Simulation summary

Mn<sub>5</sub>Cu<sub>2</sub>O<sub>12</sub> (space group No. 2) was studied in r2SCAN+U, where its largest atomic magnetic moment equals 2.73 Bohr magnetons, its magnetization equals 0.27 T and its energetic preference for ferromagnetism over the lowest-lying alternative ordering equals -4 meV per magnetic atom.